Computed values

- Ba4Zn2SbAsBi2 (space group Cm): DFT (r2SCAN) (remark: without LO-TO splitting) ω_max(Γ) 210 cm⁻¹
- Mg2Hg3Se3Te2 (space group R3m), under biaxial strain of +3% in the (0001) plane: PET-OMAD-S+D3(BJ) (machine-learned potential) (remark: without LO-TO splitting) ω_max(Γ) 301 cm⁻¹